Computed values

formula & system & theory & remark & upper-limit estimate of log10(k$_∞$ / s⁻¹) at T = 200 °C & upper-limit estimate of log10(k$_∞$ / s⁻¹) at T = 300 °C & upper-limit estimate of log10(k$_∞$ / s⁻¹) at T = 400 °C \\
\hline
gas-phase reaction Ag(hfac)(CNMe) → Ag(hfac) + CNMe & CNMe: methyl isocyanide, hfac: hexafluoroacetylacetonato & a collision-limit estimate on PBE0-D3(BJ) & not checked against measurements & 0.3 & 3.2 & 5.3 \\
gas-phase reaction SiH3(OtBu) → SiH2(OtBu) + H & - & a collision-limit estimate on r²SCAN-D4//PBE0-D3(BJ) & not checked against measurements & -23.5 & -16.5 & -11.5 \\
gas-phase reaction NbF5(SMe2) → NbF5 + Me2S & - & a collision-limit estimate on ωB97M(2)//PBE0-D3(BJ) & not checked against measurements & 8.0 & 9.7 & 10.9 \\
gas-phase reaction ZrH(OMe)3 → Zr(OMe)3 + H & - & a collision-limit estimate on ωB97M(2)//PBE0-D3(BJ) & not checked against measurements & -16.8 & -10.9 & -6.7 \\